compound, space group, system, method, remark, WF [eV], observed
Ni2Si(102), Pnma, "outer planes as cut: Ni2/Ni/Ni/Si at depths of 0.0/0.5/0.9/1.1 Å, axes: 5.0 × 3.7 × 7.0 Å", r2SCAN+rVV10//rev-vdW-DF2, not checked against measurements, 4.75, Ni2Si (Pnma): work function 4.94 eV
Cu(100) under 1.5% of biaxial tension, -, -, GGA-PBEsol, -, 4.61, -
NiSi(102), Pnma, "outer planes as cut: Si/Ni/Si/Si at depths of 0.0/0.1/0.3/0.4 Å, axes: 5.2 × 3.4 × 5.6 Å", optB88-vdW//rev-vdW-DF2, not checked against measurements, 4.87, NiSi (Pnma): work function 4.82 eV
NbAl3(213), I4/mmm, "outer planes as cut: Al/Al/Al/Nb at depths of 0.0/0.4/0.7/1.1 Å, axes: 3.8 × 3.8 × 8.6 Å", RPBE//rev-vdW-DF2, not checked against measurements, 4.15, -
WSi2, -, "(3 3 -2) face, C11b structure, unreconstructed, vicinal to (110), lowest-energy edge termination in PBEsol at midway chemical potentials, whose least coordinated atom is Si with 5 neighbours, with 1 more Si atom per period than the crystal and its terraces would have", GGA-PBEsol, not checked against measurements, 4.40, -
RuSi, Pm-3m, "(210) surface, outer planes as cut: Ru/Si/Ru/Si at depths of 0.0/0.7/1.3/2.0 Å", r2SCAN+rVV10//rev-vdW-DF2, not checked against measurements, 4.35, -
Ru(0001) with 25% of its top-layer atoms replaced by Bi, -, -, r2SCAN+rVV10, the slab's magnetism may be an artefact; the clean slab's structure differs between functionals; the added element's arrangement is assumed, 4.18, -
Mo3Si(111), Pm-3n, outer planes as cut: Mo3/Si/Mo3/Si at depths of 0.0/0.7/1.4/2.1 Å, rev-vdW-DF2, not checked against measurements, 4.26, -
bare (110) face of RuO2, -, -, PBEsol on r2SCAN+rVV10 geometries, -, 5.61, -
Rh2Si(111), Pnma, "outer planes as cut: Si/Si/Rh/Rh at depths of 0.0/0.2/0.3/0.5 Å, axes: 5.5 × 3.9 × 7.4 Å", RPBE//rev-vdW-DF2, not checked against measurements, 4.50, -
ZrAl3, I4/mmm, "(101) surface, outer planes as cut: Al/Al/Zr/Al at depths of 0.0/0.5/1.0/1.5 Å, axes: 4.0 × 4.0 × 17.3 Å", optB88-vdW//rev-vdW-DF2, not checked against measurements, 4.25, "ZrAl3 (phase not stated): work function 3.31 eV (1400 K, approximate)"
TiSi2(113), Fddd, "outer planes as cut: Si/Si/Ti/Ti at depths of 0.0/0.6/0.8/1.4 Å, axes: 4.8 × 8.3 × 8.5 Å", RPBE//rev-vdW-DF2, not checked against measurements, 4.39, TiSi2 (Fddd): work function 3.95 eV
NiAl, Pm-3m, "(5 5 -1) face, unreconstructed, vicinal to (110), second lowest-energy edge termination in PBEsol at midway chemical potentials, whose least coordinated atom is Ni with 7 neighbours, with 0.5 fewer Al atoms per period than the crystal and its terraces would have", LDA on rescaled PBEsol geometries, not checked against measurements, 4.92, -
VSi2(10-12), P6_222, outer planes as cut: VSi/Si/Si2/Si at depths of 0.0/0.4/0.8/1.3 Å, optB88-vdW//rev-vdW-DF2, not checked against measurements, 4.61, VSi2 (P6222): work function 3.2 eV (298 K)
Co(01-18), P6_3/mmc, "unreconstructed, vicinal to (0001)", r2SCAN+rVV10 on rescaled PBEsol geometries, not checked against measurements, 4.72, Co (phase not stated): work function 5 eV (typical literature value)
TiSi(011), Pnma, "outer planes as cut: Si2/Si2/Ti2/Ti2 at depths of 0.0/0.6/1.4/2.1 Å, axes: 6.5 × 3.6 × 5.0 Å", rev-vdW-DF2, not checked against measurements, 5.13, -
ZrSi2(100), Cmcm, axes: 3.7 × 14.8 × 3.7 Å, optB88-vdW//rev-vdW-DF2, not checked against measurements, 4.57, ZrSi2 (Cmcm): work function 4.1 eV
β-Mo2N (001) surface without adsorbates, -, -, PBEsol on r2SCAN+rVV10 geometries, -, 3.91, -
"Mo(110), with half a layer of O in threefold hollows (2×1)", -, -, r2SCAN+rVV10, -, 5.16, -
RuAl(111), Pm-3m, outer planes as cut: Al/Ru/Al/Ru at depths of 0.0/0.9/1.7/2.6 Å, r2SCAN+rVV10//rev-vdW-DF2, not checked against measurements, 4.63, -
TiN(501), Fm-3m, "unreconstructed, vicinal to (100)", GGA-PBEsol, not checked against measurements, 2.99, TiN (Fm-3m): work function 3.74 eV (approximate value)
NiSi2, -, "(112) surface, fluorite structure, unreconstructed, terrace ending in a whole Si-Ni-Si layer, vicinal to (111), lowest-energy edge termination in PBEsol at midway chemical potentials, whose least coordinated atom is Si with 5 neighbours, stoichiometric", LDA on rescaled PBEsol geometries, not checked against measurements, 5.02, -
HfSi(210), Pnma, "outer planes as cut: Hf2/Hf2/Si2/Si2 at depths of 0.0/0.5/0.7/2.4 Å, axes: 6.9 × 3.8 × 5.2 Å", rev-vdW-DF2, not checked against measurements, 3.71, -
PdAl, P213, "(201) surface, outer planes as cut: Al/Al/Al/Al at depths of 0.0/0.3/0.7/1.0 Å", r2SCAN+rVV10//rev-vdW-DF2, not checked against measurements, 4.18, -